DFT results

Crystal	Space group	Method	Result
Ruddlesden-Popper Ba$_2$ZrS$_4$	-	r2SCAN meta-GGA	energy above competing phases -3 meV/atom
hexagonal Li$_5$BCH$_2$	P-6m2, no. 187	r2SCAN meta-GGA	energy above competing phases 45 meV/atom
trigonal TaHS	P-3m1, no. 164	r2SCAN meta-GGA	energy above competing phases -14 meV/atom; states at Fermi level 0.12 per eV per atom
KNaBe2F6	P1	r2SCAN+rVV10	energy above competing phases 27 meV/atom
Sr2CaCl6	P-62m	r2SCAN+rVV10	energy above competing phases 13 meV/atom
monoclinic NaSbS$_2$	Pc, no. 7	HSE06 hybrid DFT	energy above competing phases 22 meV/atom
CsKAu	Pnma	r2SCAN meta-GGA	energy above competing phases 36 meV/atom; states at Fermi level 0.78 per eV per atom
NaTi2CO2	P-3m1	r2SCAN meta-GGA	energy above competing phases -34 meV/atom; states at Fermi level 0.21 per eV per atom
monoclinic Bi$_2$CdS$_3$Cl$_2$	C2/m, no. 12	r2SCAN meta-GGA	energy above competing phases 56 meV/atom
monoclinic NiP$_8$	C2/m, no. 12	r2SCAN+rVV10	energy above competing phases 37 meV/atom
hexagonal Zr$_3$Tc$_3$Si$_2$B	P-62m, no. 189	r2SCAN meta-GGA	energy above competing phases 57 meV/atom; states at Fermi level 0.56 per eV per atom
cubic KCaIrH$_6$	F-43m, no. 216	r2SCAN meta-GGA	energy above competing phases -14 meV/atom
rhombohedral Ni$_3$P	R3, no. 146	r2SCAN meta-GGA	energy above competing phases 108 meV/atom; states at Fermi level 0.57 per eV per atom
monoclinic Pb(OH)$_2$	C2/c, no. 15	r2SCAN+rVV10	energy above competing phases 11 meV/atom
tetragonal LaAu$_2$In$_2$	I4/mmm, no. 139	r2SCAN meta-GGA	energy above competing phases -9 meV/atom; states at Fermi level 0.49 per eV per atom
orthorhombic Li$_3$NiNCl	Pmm2, no. 25	r2SCAN meta-GGA	energy above competing phases 33 meV/atom
orthorhombic LiBF$_4$	Pmn2$_1$, no. 31	r2SCAN meta-GGA	energy above competing phases 10 meV/atom
hexagonal Mg$_2$Ir$_3$Ge	P6$_3$/mmc, no. 194	r2SCAN meta-GGA	energy above competing phases 32 meV/atom; states at Fermi level 0.67 per eV per atom
tetragonal CaRhGeH	P4/nmm, no. 129	r2SCAN meta-GGA	energy above competing phases 25 meV/atom; states at Fermi level 0.19 per eV per atom
LiGe2S	P-3m1	HSE06 hybrid DFT	energy above competing phases 42 meV/atom
hexagonal BaPd$_3$Ga$_2$	P6/mmm, no. 191	r2SCAN meta-GGA	energy above competing phases -53 meV/atom; states at Fermi level 0.22 per eV per atom
rhombohedral Li$_2$Sn$_2$Te$_3$	R-3m, no. 166	r2SCAN+rVV10	energy above competing phases 43 meV/atom
trigonal Li$_4$Ti$_{11}$B$_6$O$_{12}$	P321, no. 150	r2SCAN meta-GGA	energy above competing phases 4 meV/atom; states at Fermi level 0.16 per eV per atom
monoclinic TlInSe$_2$	P2/m, no. 10	r2SCAN+rVV10	energy above competing phases 40 meV/atom
trigonal PbPtSe	P3$_1$21, no. 152	r2SCAN meta-GGA	energy above competing phases 31 meV/atom; states at Fermi level 0.32 per eV per atom
orthorhombic Bi$_2$SiO$_5$	Aem2, no. 39	r2SCAN meta-GGA	energy above competing phases 29 meV/atom
tetragonal LaTaF$_8$	P-4, no. 81	r2SCAN meta-GGA	energy above competing phases 9 meV/atom
hexagonal CsCdSb	P6$_3$/mmc, no. 194	r2SCAN+rVV10	energy above competing phases 18 meV/atom
rhombohedral Hg$_3$(SO$_4$)S$_2$	R3m, no. 160	rev-vdW-DF2	energy above competing phases 28 meV/atom
HfBeB	Pmmm	r2SCAN+rVV10	energy above competing phases 32 meV/atom
orthorhombic ScF$_3$	Pnma, no. 62	r2SCAN meta-GGA	energy above competing phases 33 meV/atom
cubic Y$_3$ScZn$_4$	Im-3m, no. 229	r2SCAN meta-GGA	energy above competing phases 25 meV/atom; states at Fermi level 0.98 per eV per atom